First-principles data

gaseous MoO2Cl(OH), name: chloro(hydroxo)dioxomolybdenum by binary-encounter-Bethe (BEB) theory on Hartree-Fock orbitals with an ωB97M-V threshold (remark: not checked against measurements) → ⟨σ_ion v⟩ for Maxwellian electrons at kT_e = 2 eV 7.3e-17 m³/s, ⟨σ_ion v⟩ for Maxwellian electrons at kT_e = 3 eV 9.2e-16 m³/s, ⟨σ_ion v⟩ for Maxwellian electrons at kT_e = 5 eV 8.4e-15 m³/s